With transition-state theory on optB88-vdW//r²SCAN+rVV10, we obtain for the reaction Ru(C6H6)(chd) → Ru(chd)* + C6H6* (Ru(C6H6)(chd) = (benzene)(1,3-cyclohexadiene)ruthenium) at a full inhibitor layer of acetic acid (bound by AcOH → C2H3O2* + ½ H2; 5.6 per nm²), less one molecule per cell, on bare TiN(100) (1.78 nm² cell, gas at 10 Pa) (remark: not checked against measurements; from a constrained structure, not a true saddle; its electronic state is in doubt; with estimated vibrations) an Arrhenius parameter Ea for the rate constant from the adsorbed state at 250 °C of 0.71 eV, a decadic logarithm of the rate coefficient in s⁻¹ for reaction out of the adsorbed state at 250 °C of 6.2, a log10(k_rev/s⁻¹) at 250 °C of 6.3 and a log10 of forward reaction events per site per second at 250 °C, disregarding the reverse reaction of 3.2. With transition-state theory on r²SCAN+rVV10, we obtain for the reaction OH* + Hacac → acac* + H2O (Hacac = acetylacetone (enol)) on methylated amorphous SiO2 with 2.8 Si-CH3/nm² and 1.4 OH/nm² (model of SiOCH) (A = 1.45 nm², P = 10 Pa) (remark: this method missed its lab check on sticking probabilities; a higher saddle may lie on the way; a lower path may exist; one patch of a glass that a learned potential made; the slab may have a lower form) an Arrhenius parameter Ea for the rate constant from the adsorbed state at 250 °C of 1.33 eV, a log10 of the pre-exponential factor for the reaction from the adsorbed state in s⁻¹ at 250 °C of 12.1, a decadic logarithm of the rate coefficient in s⁻¹ for reaction out of the adsorbed state at 250 °C of -0.7, a log10(k_rev/s⁻¹) at 250 °C of 8.2 and a log10 of the reaction probability per surface collision at 250 °C of -11.2. Calculations on the reaction O-H* + SiMe2Cl2 → O-SiMe2Cl* + HCl (SiMe2Cl2 = dichlorodimethylsilane) on amorphous Al2O3 with 7.2 OH per nm² (1.11 nm² cell, gas at 10 Pa) with transition-state theory on optB88-vdW//r²SCAN+rVV10 (remark: r2SCAN+rVV10 missed its lab check on sticking probabilities; one patch of a glass that a learned potential made; the slab has a lower form) yield an Arrhenius parameter Ea for the rate constant from the adsorbed state at 250 °C of 0.01 eV, a decadic logarithm of the rate coefficient in s⁻¹ for reaction out of the adsorbed state at 250 °C of 12.8 and a log10 of the reaction probability per surface collision at 250 °C of 0.0. Calculations on the reaction CHO2* + H2O → HCOOH + OH* at a full inhibitor layer of HCOOH (bound by HCOOH → CHO2* + ½ H2; 7.6 per nm²) on clean (0001) facet of Ru (A = 1.57 nm², P = 10 Pa) with transition-state theory on optB88-vdW//r²SCAN+rVV10 (remark: r2SCAN+rVV10 missed its lab check on layers' densities and losses) yield an Arrhenius parameter Ea for the rate constant from the adsorbed state at 250 °C of 1.76 eV, a decadic logarithm of the rate coefficient in s⁻¹ for reaction out of the adsorbed state at 250 °C of -3.9 and a log10 of the reaction probability per surface collision at 250 °C of -14.2. Calculations on the reaction Hf(NMe2)4 → HfC8H24N4(H)* (in which the surface's O-H bond parts, with what it took from the surface in brackets; Hf(NMe2)4 = tetrakis(dimethylamido)hafnium) at a full inhibitor layer of hexanethiol (bound by HexSH + OH* → C6H13S* + H2O; 4.2 per nm²) on non-crystalline HfO2 with 6.7 surface OH groups per square nanometer (A = 1.19 nm², P = 10 Pa) with transition-state theory on HSE06-D3(BJ)//r²SCAN+rVV10 (remark: not checked against measurements; one patch of a glass that a learned potential made; with estimated vibrations) yield an Arrhenius parameter Ea for the rate constant from the adsorbed state at 250 °C of 1.81 eV, a decadic logarithm of the rate coefficient in s⁻¹ for reaction out of the adsorbed state at 250 °C of -10.2 and a log10 of forward reaction events per site per second at 250 °C, disregarding the reverse reaction of -19.3. Calculations on the reaction N-H* + RuCpEt(CO)2 → N-RuEt(CO)2* + CpH (RuCpEt(CO)2 = dicarbonyl(cyclopentadienyl)(ethyl)ruthenium) at a full inhibitor layer of acetylacetone (enol) (bound by Hacac + NH2* → C5H7O2* + NH3; 3.4 per nm²), less one molecule per cell, on amorphous Si3N4 with 4.3 NH2 and 4.3 NH per nm² (1.16 nm² cell, gas at 10 Pa) with transition-state theory on HSE06-D3(BJ)//r²SCAN+rVV10 (remark: not checked against measurements; an unconfirmed saddle; its edge-sharing tetrahedra may be unusually reactive; one patch of a glass that a learned potential made; the slab has a lower form; with estimated vibrations) yield an Arrhenius parameter Ea for the rate constant from the adsorbed state at 250 °C of 2.73 eV, a decadic logarithm of the rate coefficient in s⁻¹ for reaction out of the adsorbed state at 250 °C of -13.9, a log10(k_rev/s⁻¹) at 250 °C of 8.4 and a log10 of the reaction probability per surface collision at 250 °C of -25.4. Calculations on the reaction [C4H10O3P]* + Mo(CO)6 → [C4H10O3P]Mo(CO)5* + CO at a full inhibitor layer of butylphosphonic acid (bound by BuPO3H2 → PC4H10O3* + ½ H2; 5.4 per nm²), less one molecule per cell, on clean (110) facet of W (A = 1.48 nm², P = 10 Pa) with transition-state theory on rev-vdW-DF2//r²SCAN+rVV10 (remark: not checked against measurements; a higher saddle may lie on the way; from a constrained structure, not a true saddle; the reference layer relaxed to a lower form; with estimated vibrations) yield an Arrhenius parameter Ea for the rate constant from the adsorbed state at 250 °C of 1.84 eV, a decadic logarithm of the rate coefficient in s⁻¹ for reaction out of the adsorbed state at 250 °C of -7.7 and a log10 of the reaction probability per surface collision at 250 °C of -22.5. With transition-state theory on optB88-vdW//r²SCAN+rVV10, we obtain for the reaction [C2H3O2]H* + Ru(EtCp)2 → [C2H3O2]Ru(EtCp)* + EtCpH (Ru(EtCp)2 = bis(ethylcyclopentadienyl)ruthenium) at a full inhibitor layer of acetic acid (bound by AcOH + OH* → C2H3O2* + H2O; 3.9 per nm²) on non-crystalline Ta2O5 with 4.7 surface OH groups per square nanometer (A = 1.27 nm², P = 10 Pa) (remark: not checked against measurements; one patch of a glass that a learned potential made; the reference layer relaxed to a lower form; the slab has a lower form; with estimated vibrations) an Arrhenius parameter Ea for the rate constant from the adsorbed state at 250 °C of 1.50 eV, a decadic logarithm of the rate coefficient in s⁻¹ for reaction out of the adsorbed state at 250 °C of -0.6, a log10(k_rev/s⁻¹) at 250 °C of 7.2, an Arrhenius activation energy of the gaseous product's desorption step, 250 °C of 0.94 eV, a base-10 logarithm of the product desorption rate constant in s⁻¹ at 250 °C of 6.0 and a log10 of the reaction probability per surface collision at 250 °C of -10.8. Calculations on the reaction Si-H* + Ru(EtCp)2 → Si-Ru(EtCp)* + EtCpH (Ru(EtCp)2 = bis(ethylcyclopentadienyl)ruthenium) on 4H-SiC(0001), with one H on each top Si atom (0.98 nm² cell, gas at 10 Pa) with transition-state theory on HSE06-D3(BJ)//r²SCAN+rVV10 (remark: r2SCAN+rVV10 missed its lab check on sticking probabilities; a lower path may exist; crowded by its periodic images; on the hexagonally stacked one of this polytype's two terraces; the saddle covers only part of the step; the saddle may be that of another motion) yield an Arrhenius parameter Ea for the rate constant from the adsorbed state at 250 °C of 3.55 eV and a decadic logarithm of the rate coefficient in s⁻¹ for reaction out of the adsorbed state at 250 °C of -21.6. Calculations on the reaction [C5H7O2]* + HfCp2Cl2 → Cl* + [C5H7O2]Hf(C5H5)2Cl* (HfCp2Cl2 = dichlorobis(cyclopentadienyl)hafnium) at a full inhibitor layer of acetylacetone (enol) (bound by Hacac → C5H7O2* + ½ H2; 2.7 per nm²) on clean (111) facet of Cu (A = 1.48 nm², P = 10 Pa) with transition-state theory on r²SCAN+rVV10 (remark: not checked against measurements; a higher saddle may lie on the way; an unconfirmed saddle; with estimated vibrations) yield an Arrhenius parameter Ea for the rate constant from the adsorbed state at 250 °C of 0.80 eV, a log10 of the pre-exponential factor for the reaction from the adsorbed state in s⁻¹ at 250 °C of 12.6, a decadic logarithm of the rate coefficient in s⁻¹ for reaction out of the adsorbed state at 250 °C of 4.9 and a log10 of forward reaction events per site per second at 250 °C, disregarding the reverse reaction of -1.7. With transition-state theory on optB88-vdW//r²SCAN+rVV10, we obtain for the reaction MoCp2H2 → MoH(C5H5)2* + H* (MoCp2H2 = bis(cyclopentadienyl)dihydridomolybdenum) at a full inhibitor layer of aniline (bound by aniline → C6H6N* + ½ H2; 2.6 per nm²), less one molecule per cell, on clean (110) facet of Mo (A = 1.54 nm², P = 10 Pa) (remark: not checked against measurements; with estimated vibrations) an Arrhenius parameter Ea for the rate constant from the adsorbed state at 250 °C of 0.64 eV, a decadic logarithm of the rate coefficient in s⁻¹ for reaction out of the adsorbed state at 250 °C of 6.9, a log10(k_rev/s⁻¹) at 250 °C of 7.5 and a log10 of the reaction probability per surface collision at 250 °C of 0.0. Calculations on the reaction Cl* + GeH4 → H* + GeH3Cl on Si0.5Ge0.5(100)-(2×1) slab with one Cl adsorbed on each atom of the surface dimers (A = 1.22 nm², P = 10 Pa) with transition-state theory on HSE06-D3(BJ)//r²SCAN+rVV10 (remark: r2SCAN+rVV10 missed its lab check on sticking probabilities; one random arrangement of the alloy) yield an Arrhenius parameter Ea for the rate constant from the adsorbed state at 250 °C of 1.31 eV, a decadic logarithm of the rate coefficient in s⁻¹ for reaction out of the adsorbed state at 250 °C of -1.6, a log10(k_rev/s⁻¹) at 250 °C of 1.6 and a log10 of the reaction probability per surface collision at 250 °C of -14.2.